crystal  symmetry  system  functional  remark  result
bare In0.5Ga0.5As(110)  -  etch step *Ga + *AsH2 + HCl(g) → *Ga-Cl + AsH3(g) (HCl turning AsH2 into AsH3, with its Cl going to Ga; once the site has reacted with 2 HCl), 1.46 nm² cell  transition-state theory on HSE06-D3(BJ)//r2SCAN+rVV10  not checked against measurements; a barrierless path may exist; a lower path may exist; the alloy is an ordered stand-in  base-10 logarithm of the reaction rate in s⁻¹ per unoccupied site, starting from the gaseous reactant at 1 Torr and 250 °C 0.7; base-10 logarithm of the reaction rate in s⁻¹ per unoccupied site, starting from the gaseous reactant at 1 Torr and 600 °C 1.8; log₁₀[k(25 °C)/s⁻¹] for reaction from the adsorbed complex -1.3; log₁₀[k(250 °C)/s⁻¹] for reaction from the adsorbed complex 5.0; log₁₀[k(600 °C)/s⁻¹] for reaction from the adsorbed complex 8.3
wurtzite gallium(III) nitride  P6_3mc  B substitutional on Ga, optimal growth conditions for doping, B at -1.45 eV and Ga at 0 eV on a chemical-potential scale where the pure elements are 0  r2SCAN with HSE06 band edges + a polaron self-interaction correction  not checked against measurements  E_form at the VBM (q = +1) 1.93 eV
amorphous InGaZnO_x (In/Ga/Zn molar ratio 3/2/1)  -  O atom (bonded to 4 In; 3.20 Å from the defect) at an O vacancy (charge +2; the missing O was bonded to 4 In; nearest metals In at 2.3 Å, In at 2.5 Å, In at 2.6 Å, In at 2.9 Å and In at 3.2 Å)  r²SCAN  such values missed their lab check; a learned potential made the glass  C_Q (e²qQ/h) of ¹⁷O -2.71 MHz; quadrupolar asymmetry 0.83
reaction AlH3(N(CH3)3)* → AlH2(N(CH3)3)* + H* on Al-terminated γ-TiAl(110) precovered with 8.8 Cl per nm²  -  simulation cell of 1.37 nm² in the surface plane  harmonic transition-state theory on rev-vdW-DF2  this method missed its lab check on clean surfaces' barriers; the layer has a lower arrangement that the search missed; the surface itself rearranges; counts from the reactant's rearranged layer; the search may have missed a lower arrangement of the layer; may include a further rebuilding of the surface; the layer is metastable; no saddle, as the path falls straight to the products; may be too fast, as any rise to the separated fragments isn't counted  common logarithm of the reaction probability per surface collision from the gas phase at 300 °C, layer blocking not included 0.0
amorphous InGaZnO_x (In/Ga/Zn molar ratio 3/1/1)  -  Ga atom (with a share of the trapped electrons; neighbours O at 1.90, 1.99, 2.02 and 2.04 Å; nearest metal In at 2.85 Å; 1.82 Å from the defect) at an O vacancy (charge 0; the missing O was bonded to 1 In and 2 Ga; nearest metals In at 1.4 Å, Ga at 1.8 Å, Ga at 2.3 Å, In at 3.5 Å and In at 3.5 Å)  LAK on r2SCAN geometries  such values missed their lab check; a learned potential made the glass; it may ionize in a larger cell  ⁷¹Ga C_Q 15.5 MHz; quadrupolar asymmetry 0.79
polar orthorhombic (Pca21) HfO2 with Gd on 6.25% of the cation sites and compensating vacancies on 1.56% of the O sites  -  clamped to the polar phase's (001) plane at 0% biaxial strain, in its own lowest orientation, one quasi-random Hf30Gd2O63 cell  DFT-LDA  not checked against measurements; 4f levels left out  calculated band gap (counting any defect levels) 3.36 eV
monoclinic (P21/c) Hf0.5Zr0.5O2 with Sr on 3.12% of the cation sites and compensating vacancies on 1.56% of the O sites  -  clamped to the polar phase's (111) plane at +1% biaxial strain, in its own lowest orientation, one quasi-random Zr16Hf15SrO63 cell  HSE06 on r2SCAN+rVV10 geometries  not checked against measurements  energy relative to the polar o-phase (Pca2_1) film 36.2 meV per formula unit
Mo((CH3)3CN)2Cl2 adsorbed on Mo(110) precovered with 9.1 NH per nm²  -  simulation cell of 1.75 nm² in the surface plane  optB88-vdW//rev-vdW-DF2  the same calculation in rev-vdW-DF2 missed its lab check on clean surfaces; the layer rearranges into a higher form than its reference, and a lower one may exist; the layer has a lower arrangement that the search missed  adsorption energy E_ads (negative = bound) -3.44 eV
rhombohedral perovskite LAO  -  complex formed by a Hf substitutional on Al and a Sr substitutional on La, global-minimum configuration found for each charge state  HSEsol  rough, as the host's stress is far from linear; not checked against measurements  pressure derivative of the (+1/0) level position above the valence-band maximum -4 meV/GPa; d(EC − ET)/dp, +1/0 level -7 meV/GPa
NbBr5* → NbBr4* + Br* over Si-terminated NbSi2(10-12) in the presence of 6.5 CH3 per nm²  -  simulation cell of 1.53 nm² in the surface plane  optB88-vdW//rev-vdW-DF2  the same calculation in rev-vdW-DF2 missed its lab check on clean surfaces' barriers; the surface itself rearranges; includes a transfer of charge that depends on the cell, and is probably overstated; it may split as it lands; the barrier may be far too high, as the path may not begin at the reactant's lowest pose; the layer rearranges into a higher form than its reference, and a lower one may exist; may include a further rebuilding of the surface; only an estimate, as no saddle converged  activation barrier relative to the adsorbed reactant 1.17 eV
rutile GeO2  P42/mnm  interstitial Ag  DD-RSH-CAM  a further charge may be stable; a lower state may be missing; this method missed its lab check  maximum stable charge state, q_max 3 e; minimum stable charge state 0.00 e
amorphous phase of GeS2  -  reaction S-S + CH3OH → S-OCH3 + H-S of one molecule with one S-S bond, at one 2.06 Å bond picked as typical, with the attacked S bonded to 1 S and 1 Ge, and the leaving S to 2 S at an angle of 107° to the bond  r2SCAN on r2SCAN+rVV10 geometries  not checked against measurements; a learned potential made the glass  ΔE(free molecule + empty glass → pre-reaction complex) -0.19 eV
Si(100)-(2×1), with one H on each dimer atom  -  reaction Si-H* + B(OiPr)3 → Si-B(OiPr)2* + iPrOH (ligand exchange on a hydrogen-ended surface), 1.18 nm² cell  r2SCAN+rVV10  its k-points omit Γ, so the gap may be too wide  E_LUMO of the reacted slab vs. vacuum (any gas-phase product removed) -3.00 eV
alpha-quartz SiO2  P3221  Ag on Si's site, net spin 2 μB at charge +1 and 1 μB at charge 0  DD-r2SCAN  the same atoms are lower as another defect  configuration coordinate displacement ΔQ for the +1/0 transition 3.82 amu^½ Å; largest shift in atomic position between the relaxed +1 and 0 charge states 0.28 Å
cleavage of the Si-O bond in Si(CF3)(OH)2-OSiH3 by aqueous HF2⁻, a cluster model for low-k dielectrics and silane monolayers  -  with 3 extra explicit water molecules and 1 M etchant, via an associative route  LC-ωPBE-D3(BJ)/SMD//B3LYP-D4  this method missed its lab check  Gibbs free energy of the reactant complex relative to the separated reactants at 25 °C 8.4 kJ mol⁻¹; ΔG of TS1 for Si-F bond formation at 25 °C with respect to the separate reactants 24.8 kJ mol⁻¹; free-energy difference at 25 °C (first intermediate, an adduct, minus separated reactants) -7.9 kJ mol⁻¹; Gibbs free energy of the second intermediate (adduct) relative to the separated reactants at 25 °C 20.8 kJ mol⁻¹; Gibbs free energy change from the isolated reactants to transition state 3 (silicon–oxygen bond scission) at 25 °C 25.6 kJ mol⁻¹; relative free energy of the product complex (PC) at 25 °C, with the sum of the isolated reactants set to zero -13.8 kJ mol⁻¹
Si/Ti-terminated (0001) face of Ti5Si3 with one zirconium atom substituted at a top-layer silicon site  -  -  rev-vdW-DF2  -  height of the zirconium atom over the uppermost atoms of the pristine surface 0.49 Å; Zr off-centering distance 0.51 Å; nearest Zr–Ti separation 2.73 Å; AIM atomic charge q_Zr -0.24 e; largest atomic displacement in the host lattice 0.12 Å
diffusion of the O interstitial or interstitialcy along the Σ5 (210)[001] symmetric tilt grain boundary in rock-salt TiN  -  -  r²SCAN  not checked against measurements  E_seg relative to the same defect in bulk TiN (negative = bound) -5.42 eV
ordered Hf0.5Zr0.5O2  Pc  Zn substitutional on Hf, polar orthorhombic phase, Hf and Zr in alternate (001) planes, charge -1, spin 1/2, about C1 symmetry, nucleus: Hf with 7 O at 2.02 to 2.26 Å, 2.26 Å from the atom with the most spin  PBEsol on HSE06 geometries  this charge is never the stable one; the isotropic part lacks core polarization  isotropic component of the ¹⁷⁷Hf hyperfine tensor -11.4 MHz; axial part (A∥ − A_iso)/2 of the ¹⁷⁷Hf hyperfine tensor -0.19 MHz
amorphous InGaZnO4 (cooled at 3 K/ps)  -  O atom (bonded to 1 In and 2 Ga; 2.58 Å from the defect) at an O vacancy with one H 2.3 Å away (charge -1; as H on metal; the missing O was bonded to 2 In and 1 Ga; the metals nearest to the vacant site are Ga at 1.4 Å, In at 1.8 Å, In at 2.2 Å, Ga at 3.3 Å and Zn at 3.5 Å)  HSE06 on r2SCAN geometries  such values missed their lab check; a learned potential made the glass; metals trap two of the electrons, and in HSE06 such forms are almost never as stable as charge +1  C_Q (e²qQ/h) of ¹⁷O 6.49 MHz
amorphous In-Ga-Zn oxide (In:Ga:Zn = 2:1:3)  -  Ga atom (bonded to 5 O; to 4 O without the defect; 2.48 Å from the defect) at interstitial H (charge -1; as a hydroxyl; nearest metals Zn at 2.4 Å, Ga at 2.5 Å, Ga at 2.5 Å, Ga at 2.6 Å and Zn at 3.3 Å)  r²SCAN  not checked against measurements; a learned potential made the glass; metals trap two of the electrons, and in HSE06 such forms are almost never as stable as charge +1; includes a lasting rearrangement of the glass; without the cell's charged background, about 0.2 eV higher per unit of positive charge; with the core hole its sign may differ  initial-state Ga 1s core-level binding energy shift relative to the Ga average in the defect-free film -0.10 eV; initial-state Ga 1s core-level shift (CLS) from the same atom's binding energy in the pristine structure -0.30 eV
second saddle point on the path by which F⁻ cleaves the Ta–O bond of the Ta2O5 model compound TaO(OH)2-OTaO(OH)2 in water  -  4 further explicit waters, etchant at 1 mol/L, a path on which the metal first binds the new group; at this point: 2 H transfers  B3LYP-D4/C-PCM  -  Ta–O distance to the leaving group 2.041 Å; magnitude of the unstable-mode frequency 764 cm-1
reaction Rh(acac)(CO)2* + O* → Rh(CO)2* + CH3C(O)2CHC(CH3)O* on Rh(100)  -  acac: acetylacetonate  optB88-vdW//rev-vdW-DF2  the same calculation in rev-vdW-DF2 missed its lab check; only an estimate, as no saddle converged  transition-state energy relative to the separately adsorbed reactants 2.65 eV
3C-gallium(III) phosphide  -  Rh substitutional on Ga, net magnetization 2 μB (q = 0), 3 μB (q = -1), metastable geometry for q = 0  HISS  from an extrapolated curve; such barriers missed their lab check, and real ones can be far lower  ΔEb for hole capture, q = -1 (classical, from potential energy curves along the configuration coordinate) 0.70 eV
reaction Cu(hfac)(cod)* → Cu(cyclo[CCH2CH2CHCHCH2CH2CH])(hfac)* + H* on Al/Cu-terminated θ-CuAl2(101)  -  cod: 1,5-cyclooctadiene, hfac: hexafluoroacetylacetonate  r2SCAN+rVV10//rev-vdW-DF2  this method puts whole depositions too far uphill  reaction energy at infinite separation of the adsorbed species 0.06 eV